When Mg4Sc4Sn4PN11 [P1] (far pair) is calculated with hybrid DFT (HSE06), the theoretical widest gap near the Fermi level is 2.657 eV, the theoretical gap between filled and empty levels is 2.657 eV and the interaction energy of the pair (negative for attraction) is -0.757 eV. We ran DFT (LDA) on Ag3In3Ni4 [P-3m1] and found that its density of states within about 0.4 eV of the Fermi level is 0.589 states/eV per atom.